Formula  Case  Functional  Remark  Result
Zn2SiO4 (amorphous)  reaction Zn-O + H2 → Zn-H + H-O of one molecule with one Zn-O bond, lowest found in a search over such bonds  r2SCAN+rVV10  barely checked against measurements; a learned potential made the glass; probably about 0.2 eV too low, to judge by coupled cluster on molecules; the search is unsure in glasses with a metal; reducing the cations instead may be far more favourable; the attacked bond doesn't fully break; a higher saddle may lie on the way  transition-state energy (relative to the free gas and the empty glass) 0.00 eV
Si28B6P4O75 model of BPSG with three B and two P for every 14 Si  reaction B-O + CH3OH → B-OCH3 + H-O of one molecule with one B-O bond, at one 1.37 Å bond picked for a low transition state, with the attacked B bonded to 3 O, and the leaving O to 1 B and 1 Si at an angle of 125° to the bond  PBE0-D3(BJ) on r2SCAN+rVV10 geometries  barely checked against measurements; the glass is a bond-switching model; probably about 0.2 eV too low, to judge by coupled cluster on molecules  transition-state energy (relative to the free gas and the empty glass) 0.56 eV; activation barrier (from the molecule's lowest state beside the bond) 1.15 eV
La2Si2O7 (amorphous)  reaction La-O + H2S → La-SH + H-O of one molecule with one La-O bond, at one 2.43 Å bond picked as typical, with the attacked La bonded to 6 O, and the leaving O to 1 Si and 2 La at angles of 116° and 136° to the bond  rev-vdW-DF2 on r2SCAN+rVV10 geometries  barely checked against measurements; a learned potential made the glass; other bonds change too; probably about 0.2 eV too low, to judge by coupled cluster on molecules; the search is unsure in glasses with a metal; the attacked bond doesn't fully break; a higher saddle may lie on the way  transition-state energy (relative to the free gas and the empty glass) 1.54 eV; activation barrier (from the molecule's lowest state beside the bond) 0.69 eV
amorphous As2Se3  reaction Se-Se + H2O → Se-OH + H-Se of one molecule with one Se-Se bond, at one 2.31 Å bond picked as typical, with the attacked Se bonded to 1 Se and 1 As, and the leaving Se to 1 Se and 1 As at an angle of 103° to the bond  PBE0-D3(BJ) on r2SCAN+rVV10 geometries  barely checked against measurements; a learned potential made the glass; other bonds change too; probably about 0.2 eV too low, to judge by coupled cluster on molecules  transition-state energy (relative to the free gas and the empty glass) 1.54 eV; activation barrier (from the molecule's lowest state beside the bond) 2.11 eV
amorphous SiOₓ with x = 1.75 (modelled as Si40O70)  reaction Si-Si + H2 → Si-H + H-Si of one molecule with one Si-Si bond, lowest found in a search over such bonds  r2SCAN on r2SCAN+rVV10 geometries  barely checked against measurements; the glass is a bond-switching model; probably about 0.2 eV too low, to judge by coupled cluster on molecules  transition-state energy (relative to the free gas and the empty glass) 2.35 eV
GeS2 (amorphous)  reaction Ge-S + H2S → Ge-SH + H-S of one molecule with one Ge-S bond, lowest found in a search over such bonds  r2SCAN+rVV10  barely checked against measurements; a learned potential made the glass; probably about 0.2 eV too low, to judge by coupled cluster on molecules; the attacked bond doesn't fully break  transition-state energy (relative to the free gas and the empty glass) -0.30 eV
GeSe2 (amorphous)  reaction Ge-Se + NH3 → Ge-NH2 + H-Se of one molecule with one Ge-Se bond, at one 2.37 Å bond picked for a low transition state, with the attacked Ge bonded to 4 Se, and the leaving Se to 2 Ge at an angle of 101° to the bond  rev-vdW-DF2 on r2SCAN+rVV10 geometries  barely checked against measurements; a learned potential made the glass; probably about 0.2 eV too low, to judge by coupled cluster on molecules; a higher saddle may lie on the way  transition-state energy (relative to the free gas and the empty glass) 0.45 eV; activation barrier (from the molecule's lowest state beside the bond) 0.82 eV
amorphous organosilica (SiCOH) with a quarter of its siloxane linkages replaced by Si-CH2-Si (represented by Si32C16O48H32)  reaction Si-O + CH3OH → Si-OCH3 + H-O of one molecule with one Si-O bond, at one 1.64 Å bond picked for a low transition state, with the attacked Si bonded to 3 O and 1 C, and the leaving O to 2 Si at an angle of 131° to the bond  rev-vdW-DF2 on r2SCAN+rVV10 geometries  barely checked against measurements; the glass is a bond-switching model; probably about 0.2 eV too low, to judge by coupled cluster on molecules; the highest of 2 saddles  transition-state energy (relative to the free gas and the empty glass) 0.78 eV; activation barrier (from the molecule's lowest state beside the bond) 1.34 eV